Formula; System; Theory; Remark; Result
Y–O bond cleavage in YF2(H2O)-OY(OH)2(H2O) (a cluster model of Y2O3) by H3PO4 in aqueous solution; 3 further explicit waters, etchant at 1 mol/L, a path on which the metal first binds the new group; ωB97M-V/C-PCM//B3LYP-D4; "this method missed its lab check; in ωB97M-V/SMD it lies below a neighboring minimum, so is no barrier from that side; includes the metal's uptake of water; the metal may hold too few waters; forms with a further bridge, which can be much lower, were left out"; ΔG‡ for Y-O bond cleavage via TS3 measured from the separated reactants at 25 °C -197.0 kJ mol⁻¹
SiF3-SiH3 + HO2⁻ reaction in water (Si–Si bond oxidation, silicon cluster model); 3 further explicit waters, etchant at 1 mol/L, multistep oxidation; DLPNO-CCSD(T)/CBS//B3LYP-D4 plus ωB97M-V/SMD solvation; "this method missed its lab check; in ωB97M-V/SMD it lies below a neighboring minimum, so is no barrier from that side"; ΔG‡ for Si-O bond cleavage via TS3 measured from the separated reactants at 25 °C -28.1 kJ mol⁻¹
aqueous GeH2F-SiH3 + HF2⁻ reaction (Ge–Si cleavage, SiGe cluster model); 3 further explicit waters, etchant at 1 mol/L, associative path; LC-ωPBE-D3(BJ)/SMD//B3LYP-D4; "this method missed its lab check; in ωB97M-V/SMD it lies below a neighboring minimum, so is no barrier from that side"; Gibbs free energy of the third transition state (Ge–F bond formation with 2 H transfers) relative to the separated reactants at 25 °C 161.4 kJ mol⁻¹
acidic hydrolysis of Si(NH2)(OH)2-OSiH3 (a SiON cluster model) at the Si-O bond by H3O⁺ in aqueous solution; 3 further explicit waters, etchant at 1 mol/L, associative path; LC-ωPBE-D3(BJ)/SMD//B3LYP-D4; this method missed its lab check; G(TS3, H transfer) − G(isolated reactants) at 25 °C 8.0 kJ mol⁻¹
Si–N bond scission by aqueous HF/HCl in the SiN_x model cluster Si(NH2)F2-NHSiH3; 3 further explicit waters, etchant at 1 mol/L, its parts already together, associative path; ωB97M-V/C-PCM//B3LYP-D4; "this method missed its lab check; in ωB97M-V/SMD it lies below a neighboring minimum, so is no barrier from that side"; G(TS3, Si-O forming) − G(separated reactants) at 25 °C -56.4 kJ mol⁻¹
Si–Si bond breaking by F⁻ attack on SiH2F-SiH3 in water (cluster model for Si); 3 further explicit waters, etchant at 1 mol/L, associative path; PBE0-D3(BJ)/SMD//B3LYP-D4; "this method missed its lab check; no saddle was found, so a constrained structure stands in for it"; G(TS3, Si-O forming) − G(separated reactants) at 25 °C 66.9 kJ mol⁻¹